First-principles data

Calculations on hexagonal K$_{3}$Sc$_{3}$PoSe$_{5}$ (space group P$\bar{6}$2m, #189) with HSE06 hybrid DFT yield a computed band gap of 2.04 eV.

With r2SCAN+rVV10, we obtain for Ta14W13MoO76Te (space group R3) a computed band gap of 1.76 eV.

With r2SCAN meta-GGA, we obtain for Pr5In2As4 (space group I4/mmm) (remark: 4f levels left out) a computed band gap of 0.00 eV.

With HSE06 hybrid DFT, we obtain for BaPdS2 (space group I41/amd) a computed band gap of 1.99 eV.

With r2SCAN meta-GGA, we obtain for monoclinic Sr$_{2}$BiNiO$_{6}$ (space group P2$_{1}$/c, #14) a computed band gap of 0.00 eV.

Calculations on eta-AuSn$_{4}$ (space group Ccce, #68) with HSE06 hybrid DFT yield a computed band gap of 0.00 eV.

Calculations on monoclinic BCN (space group Pm, #6) with HSE06 hybrid DFT yield a computed band gap of 1.01 eV.

Calculations on Al2CrSe4 (space group C2/m) with r2SCAN+rVV10 yield a computed band gap of 0.40 eV.